Computed values

- Mg-segregated Ru(0001)/TaN(0001) coincidence interface, with TaN in the WC prototype and N-terminated, 1 solute per 1.01 nm², 16:13 surface unit cell match, twist angle 13.9°, TaN strain 2.2% and 2.2%: PBEsol (remark: not checked against measurements; an idealized interface, with no sites tried inside the TaN) impurity segregation energy from substitutional solution in bulk ruthenium, energetically most favourable site (negative if bound) -2.23 eV